First-principles data

magnesium monoxide (MgO) (space group #225), P(O) defect, net spin 1 μB at charge +4 and 0 μB at charge +3 by DD-r2SCAN (remark: it has rearranged away from the named sites; one charge is never the lowest (negative U); an unsure charge correction) => mass-weighted displacement ΔQ between the charge states (+4/+3) 1.44 amu^½ Å, largest displacement of an atom between the charge states (+4/+3) 0.15 Å
H-terminated Si(001)-(2×1) apart from the reaction site, with one subsurface Ga atom directly below the reaction site, reaction Ge2H6(g) → GeH3* + GeH3* (dissociative adsorption) at the two atoms of one dimer (bare Si and bare Si), 2.36 nm² cell by transition-state theory on RPBE//r2SCAN+rVV10 (remark: r2SCAN+rVV10 missed its lab check on barriers) => log10 of the rate of crossing the barrier in s⁻¹ (from the gas at 1 Torr, per free site, 400 °C) -3.4, log10 of the rate of crossing the barrier in s⁻¹ (from the gas at 1 Torr, per free site, 600 °C) -2.1, log10 of the rate of crossing the barrier in s⁻¹ (from the gas at 1 Torr, per free site, 800 °C) -1.3, log10 of the rate of crossing the barrier in s⁻¹ (from the gas at 1 Torr, per free site, 1000 °C) -0.6
glassy Ga2O3, Ga atom (bonded to 6 O; to 5 O without the defect; 3.41 Å from the defect) at an O vacancy holding one H (charge +1; as H on metal; the missing O was bonded to 3 Ga; nearest metals Ga at 1.7 Å, Ga at 1.8 Å, Ga at 2.4 Å, Ga at 3.0 Å and Ga at 3.1 Å) by HSE06 on r2SCAN geometries (remark: such values missed their lab check; a learned potential made the glass; includes a lasting rearrangement of the glass) => quadrupole coupling C_Q of ⁷¹Ga 15.1 MHz
the reaction CH3CHCH2N(CH3)CH3* → CH3N(CH3)CH2CHCH2* + H* on Al-terminated θ-CuAl2(001) by RPBE//rev-vdW-DF2 (remark: not checked against measurements) => reaction energy (each species adsorbed separately) 0.50 eV
reaction Ta(N(CH3)2)2(NH)* → Ta(N(CH3)2)2* + NH* on N-terminated ε-TaN(10-11) by r2SCAN+rVV10//rev-vdW-DF2 (remark: the same calculation in rev-vdW-DF2 missed its lab check; the saddle has no imaginary mode on a rigid slab; the barrier may be too low, as DFT didn't follow the whole path) => activation barrier from the adsorbed reactant 1.36 eV
rutile TiO2 (space group P42/mnm), Al on Ti's site next to a vacancy of O, charge 0, spin 1/2, about C1 symmetry, nucleus: Ti with 6 O at 1.99 to 2.08 Å, with the most spin by r2SCAN on HSE06 geometries (remark: hardly checked against measurements for such a metal; much of the isotropic part may be the PAW potential's error; the orbital term is left out, and may be large; in a test radical the isotropic part was over 25% off the all-electron value) => isotropic ⁴⁷Ti hyperfine coupling a 10.7 MHz
a-SiO2 (4.1 OH/nm²), Mo(CO)6 adsorbed on a full inhibitor layer of bis(dimethylamino)dimethylsilane (bound by SiMe2(NMe2)2 + H* → SiC4H12N* + C2H7N; 2.1 per nm²), less one molecule per cell,, 1.45 nm² cell, gas at 10 Pa by transition-state theory on HSE06-D3(BJ)//r2SCAN+rVV10 (remark: not checked against measurements; one patch of a glass that a learned potential made; the reference layer relaxed to a lower form; the slab has a lower form; with estimated vibrations) => log10 of the equilibrium fractional coverage by the intact molecule, ignoring reactions (250 °C) -6.7
bcc W Σ3[1-10](110)/(114) ATGB by RPBE (remark: the same calculation in r2SCAN missed its lab check) => grain boundary energy 1.896 J/m²
Pd2Zn (space group #62), r2SCAN structure, axes b < a < c by DFT (PBEsol) => mean Fermi velocity 6.67 ×10⁵ m/s
glassy InGaZnO4, Ga atom (bonded to 6 O; to 5 O without the defect; 3.42 Å from the defect) at interstitial H (charge -1; as a hydroxyl; nearest metals Ga at 2.3 Å, In at 2.4 Å, Ga at 2.4 Å, Ga at 2.6 Å and In at 3.0 Å) by LAK on r2SCAN geometries (remark: such values missed their lab check; a learned potential made the glass; metals trap two of the electrons, and in HSE06 such forms are almost never as stable as charge +1; includes a lasting rearrangement of the glass) => quadrupole coupling C_Q of ⁷¹Ga -18.9 MHz
diamond-cubic germanium (space group #227), Ru(Ge) defect, net spin 0 μB at charge 0 and 1 μB at charge -1 by r2SCAN meta-GGA (remark: one charge would lose its carrier to a band; depends on the cell's size; such values missed their lab check) => relaxation energy (charge 0, from the geometry of charge -1) 0.01 eV, Huang Rhys factor (charge 0, from the geometry of charge -1) 0.71, effective phonon energy (charge 0, along the 0/-1 configuration coordinate) 20 meV, relaxation energy (charge -1, from the geometry of charge 0) 0.01 eV, Huang Rhys factor (charge -1, from the geometry of charge 0) 0.65, effective phonon energy (charge -1, along the 0/-1 configuration coordinate) 19 meV
an O vacancy with added H near the interface of amorphous Al2O3 on amorphous InGa3Zn2O8, 0.3 Å into the amorphous InGa3Zn2O8 from interface 1 by HISS (remark: one site in one model; not checked against measurements) => binding energy (positive if bound) relative to a free H atom (charge +1 before and after) 3.15 eV, binding energy (positive if bound) relative to a free H atom (Fermi level at the CBM of amorphous InGa3Zn2O8) 2.03 eV
Si(111), with one OH on each top Si atom by r2SCAN ΔSCF on r2SCAN+rVV10 geometries (remark: an idealized termination) => core-level Si 2p3/2 binding energy (interior line, about 5 Å deep, from the vacuum level, calibrated to one measured line) 103.62 eV
reaction CCCC* → 2 C2* on Si-terminated C54-TiSi2(111) by harmonic transition-state theory on optB88-vdW//rev-vdW-DF2 (remark: the same calculation in rev-vdW-DF2 missed its lab check on barriers; the surface itself rearranges) => log10 of the forward rate constant in s⁻¹ (200 °C) 1.5, log10 of the forward rate constant in s⁻¹ (300 °C) 3.6, log10 of the forward rate constant in s⁻¹ (400 °C) 5.1, log10 of the backward rate constant in s⁻¹ (300 °C, per site at unit coverages) 5.3
fcc Ir(111) under a thin melt-quenched TaN layer, layer of 45 atoms per nm², mean of 2 samples, 102 Å² surface cell by r2SCAN meta-GGA (remark: not checked against measurements; a learned potential made the layer) => fraction of reflected electrons that keep their in-plane wavevector 0.47, fraction of electrons reflected into another band 0.44
second transition state in the aqueous cleavage of the B-N bond of B(OH)2-NHB(NH2)2 (a cluster model of boron nitride) by water, 3 further explicit waters, in pure water, associative path; at this point: 3 H transfers by B3LYP-D4/C-PCM => B-N distance (bond to the leaving group) 1.557 Å, magnitude of the imaginary frequency 833 cm-1